{"formula": "rutile (TiO2)", "case": "Hg_{Ti}, net spin 1 μB at charge -1 and 0 μB at charge -2", "xc": "r2SCAN", "remark": "one charge is never the lowest (negative U); depends on the cell's size; such values missed their lab check", "effective vibrational energy ħΩ of the charge -1 state along the -1/-2 configuration coordinate [meV]": 33, "structural relaxation energy of the q = -2 state from the atomic positions of the q = -1 state [eV]": 0.77, "Huang–Rhys factor in charge state -2, starting from the geometry of charge state -1": 18, "effective vibrational energy ħΩ of the charge -2 state along the -1/-2 configuration coordinate [meV]": 34, "full width at half maximum of the emission band at 0 K for electron capture at charge -1 [eV]": 0.48}
{"formula": "zinc-blende GaAs", "case": "O_{As}-Vac_{Ga} pair, net spin 2 μB at charge 0 and 1 μB at charge -1", "xc": "DD-r2SCAN", "remark": "such values missed their lab check", "effective vibrational energy ħΩ of the charge 0 state along the 0/-1 configuration coordinate [meV]": 10, "structural relaxation energy of the q = -1 state from the atomic positions of the q = 0 state [eV]": 0.25, "Huang–Rhys factor in charge state -1, starting from the geometry of charge state 0": 19, "effective vibrational energy ħΩ of the charge -1 state along the 0/-1 configuration coordinate [meV]": 12}
{"formula": "θ-Al2O3", "sg": "C2/m", "case": "vacancy of Al, on the Al site with 4 O neighbours at a mean 1.77 Å, net spin 2 μB at charge -1 and 1 μB at charge -2, in a metastable form at charge -1", "xc": "r2SCAN", "remark": "such values missed their lab check", "effective vibrational energy ħΩ of the charge -1 state along the -1/-2 configuration coordinate [meV]": 47, "structural relaxation energy of the q = -2 state from the atomic positions of the q = -1 state [eV]": 0.90, "Huang–Rhys factor in charge state -2, starting from the geometry of charge state -1": 11, "effective vibrational energy ħΩ of the charge -2 state along the -1/-2 configuration coordinate [meV]": 67, "full width at half maximum of the emission band at 0 K for electron capture at charge -1 [eV]": 0.61}
{"formula": "wurtzite GaN", "sg": "P63mc", "case": "P_{N}-Vac_{N} pair, net spin 1 μB at charge +2 and 0 μB at charge +1", "xc": "r2SCAN", "remark": "one charge is never the lowest (negative U); one charge would lose its carrier to a band; such values missed their lab check", "effective vibrational energy ħΩ of the charge +2 state along the +2/+1 configuration coordinate [meV]": 20, "structural relaxation energy of the q = +1 state from the atomic positions of the q = +2 state [eV]": 0.75, "Huang–Rhys factor in charge state +1, starting from the geometry of charge state +2": 27, "effective vibrational energy ħΩ of the charge +1 state along the +2/+1 configuration coordinate [meV]": 24, "full width at half maximum of the emission band at 0 K for electron capture at charge +2 [eV]": 0.39}
{"formula": "HfSiO4", "sg": "I41/amd", "case": "Fe_{Hf}, net spin 7 μB at charge +1 and 6 μB at charge 0, in a metastable form at charge +1", "xc": "HISS", "remark": "the spin is unsure; such values missed their lab check", "effective vibrational energy ħΩ of the charge +1 state along the +1/0 configuration coordinate [meV]": 30, "structural relaxation energy of the q = 0 state from the atomic positions of the q = +1 state [eV]": 1.54, "Huang–Rhys factor in charge state 0, starting from the geometry of charge state +1": 40, "effective vibrational energy ħΩ of the charge 0 state along the +1/0 configuration coordinate [meV]": 33, "full width at half maximum of the emission band at 0 K for electron capture at charge +1 [eV]": 0.60}
{"formula": "rhombohedral LaAlO3", "case": "Mg_{Al}, net spin 1 μB at charge 0 and 0 μB at charge -1", "xc": "HISS", "remark": "such values missed their lab check", "effective vibrational energy ħΩ of the charge 0 state along the 0/-1 configuration coordinate [meV]": 30, "structural relaxation energy of the q = -1 state from the atomic positions of the q = 0 state [eV]": 1.57, "Huang–Rhys factor in charge state -1, starting from the geometry of charge state 0": 39, "effective vibrational energy ħΩ of the charge -1 state along the 0/-1 configuration coordinate [meV]": 36, "full width at half maximum of the emission band at 0 K for electron capture at charge 0 [eV]": 0.67}
{"formula": "monoclinic ZrO2", "sg": "P21/c", "case": "Mg on Zr's site, net spin 2 μB at charge +2 and 1 μB at charge +1", "xc": "HSE06", "remark": "the same atoms are lower as another defect; such values missed their lab check", "effective vibrational energy ħΩ of the charge +2 state along the +2/+1 configuration coordinate [meV]": 32, "structural relaxation energy of the q = +1 state from the atomic positions of the q = +2 state [eV]": 1.26, "Huang–Rhys factor in charge state +1, starting from the geometry of charge state +2": 30, "effective vibrational energy ħΩ of the charge +1 state along the +2/+1 configuration coordinate [meV]": 37, "full width at half maximum of the emission band at 0 K for electron capture at charge +2 [eV]": 0.57}
{"formula": "β-Ga2O3", "sg": "C2/m", "case": "Zn_{Ga}, on the Ga site with 4 O neighbours at a mean 1.84 Å, net spin 1 μB at charge 0 and 0 μB at charge -1, in a metastable form at charge -1", "xc": "r2SCAN", "remark": "such values missed their lab check", "effective vibrational energy ħΩ of the charge 0 state along the 0/-1 configuration coordinate [meV]": 38, "structural relaxation energy of the q = -1 state from the atomic positions of the q = 0 state [eV]": 0.54, "Huang–Rhys factor in charge state -1, starting from the geometry of charge state 0": 9.2, "effective vibrational energy ħΩ of the charge -1 state along the 0/-1 configuration coordinate [meV]": 44, "full width at half maximum of the emission band at 0 K for electron capture at charge 0 [eV]": 0.44}
{"formula": "zinc-blende AlAs", "sg": "F-43m", "case": "Al on As's site, net spin 2 μB at charge +2 and 3 μB at charge +1", "xc": "HSE06", "remark": "one charge is never the lowest (negative U); such values missed their lab check", "effective vibrational energy ħΩ of the charge +2 state along the +2/+1 configuration coordinate [meV]": 15, "structural relaxation energy of the q = +1 state from the atomic positions of the q = +2 state [eV]": 0.84, "Huang–Rhys factor in charge state +1, starting from the geometry of charge state +2": 26, "effective vibrational energy ħΩ of the charge +1 state along the +2/+1 configuration coordinate [meV]": 32, "full width at half maximum of the emission band at 0 K for electron capture at charge +2 [eV]": 0.32}
{"formula": "InGaZnO4", "sg": "P2/m", "case": "Li_{Zn}-Li_{Zn} pair, with its cations ordered, net spin 1 μB at charge -1 and 0 μB at charge -2", "xc": "DD-r2SCAN", "remark": "the pair isn't bound at some charges; such values missed their lab check", "effective vibrational energy ħΩ of the charge -1 state along the -1/-2 configuration coordinate [meV]": 24, "structural relaxation energy of the q = -2 state from the atomic positions of the q = -1 state [eV]": 1.71, "Huang–Rhys factor in charge state -2, starting from the geometry of charge state -1": 47, "effective vibrational energy ħΩ of the charge -2 state along the -1/-2 configuration coordinate [meV]": 33}
{"formula": "beta-Si3N4", "case": "O_{i}-O_{i} pair, net spin 0 μB at charge 0 and 1 μB at charge -1, in a metastable form at charge 0", "xc": "r2SCAN", "remark": "such values missed their lab check", "effective vibrational energy ħΩ of the charge 0 state along the 0/-1 configuration coordinate [meV]": 45, "structural relaxation energy of the q = -1 state from the atomic positions of the q = 0 state [eV]": 1.07, "Huang–Rhys factor in charge state -1, starting from the geometry of charge state 0": 21, "effective vibrational energy ħΩ of the charge -1 state along the 0/-1 configuration coordinate [meV]": 45, "full width at half maximum of the emission band at 0 K for electron capture at charge 0 [eV]": 0.58}
{"formula": "monoclinic HfO2", "case": "Ca_{Hf}-Vac_{O} pair, on the O site with 3 Hf neighbours at a mean 2.08 Å, net spin 0 μB at charge +2 and 1 μB at charge +1, in a metastable form at charge +2", "xc": "DD-r2SCAN", "remark": "may be a broken-symmetry spin state; one charge is never the lowest (negative U); such values missed their lab check", "effective vibrational energy ħΩ of the charge +2 state along the +2/+1 configuration coordinate [meV]": 26, "structural relaxation energy of the q = +1 state from the atomic positions of the q = +2 state [eV]": 1.38, "Huang–Rhys factor in charge state +1, starting from the geometry of charge state +2": 42, "effective vibrational energy ħΩ of the charge +1 state along the +2/+1 configuration coordinate [meV]": 28, "full width at half maximum of the emission band at 0 K for electron capture at charge +2 [eV]": 0.55}
{"formula": "HfZrO4", "sg": "Pc", "case": "Sc on Hf's site next to a vacancy of O, on the O site with 2 Hf + 1 Zr neighbours at a mean 2.11 Å, net spin 1 μB at charge +2 and 0 μB at charge +1", "xc": "r2SCAN", "remark": "one charge would lose its carrier to a band; such values missed their lab check", "effective vibrational energy ħΩ of the charge +2 state along the +2/+1 configuration coordinate [meV]": 27, "structural relaxation energy of the q = +1 state from the atomic positions of the q = +2 state [eV]": 1.07, "Huang–Rhys factor in charge state +1, starting from the geometry of charge state +2": 26, "effective vibrational energy ħΩ of the charge +1 state along the +2/+1 configuration coordinate [meV]": 35, "full width at half maximum of the emission band at 0 K for electron capture at charge +2 [eV]": 0.56}
{"formula": "hexagonal La2O3", "sg": "P-3m1", "case": "Cu on La's site, net spin 1 μB at charge +1 and 0 μB at charge 0", "xc": "r2SCAN", "remark": "it has rearranged away from the named sites; the same atoms are lower as another defect; such values missed their lab check", "effective vibrational energy ħΩ of the charge +1 state along the +1/0 configuration coordinate [meV]": 15, "structural relaxation energy of the q = 0 state from the atomic positions of the q = +1 state [eV]": 0.63, "Huang–Rhys factor in charge state 0, starting from the geometry of charge state +1": 18, "effective vibrational energy ħΩ of the charge 0 state along the +1/0 configuration coordinate [meV]": 24, "full width at half maximum of the emission band at 0 K for electron capture at charge +1 [eV]": 0.42}
{"formula": "rutile SnO2", "sg": "P42/mnm", "case": "Y_{Sn}, net spin 1 μB at charge 0 and 0 μB at charge -1", "xc": "DD-r2SCAN", "remark": "such values missed their lab check", "effective vibrational energy ħΩ of the charge 0 state along the 0/-1 configuration coordinate [meV]": 26, "structural relaxation energy of the q = -1 state from the atomic positions of the q = 0 state [eV]": 1.39, "Huang–Rhys factor in charge state -1, starting from the geometry of charge state 0": 40, "effective vibrational energy ħΩ of the charge -1 state along the 0/-1 configuration coordinate [meV]": 30, "full width at half maximum of the emission band at 0 K for electron capture at charge 0 [eV]": 0.54}